DFT results

ordered ZnSe0.5S0.5 (space group No. 115) by DFT-PBE → ZnSe–ZnS mixing energy (F-43m endmembers as reference) 10.30 meV/atom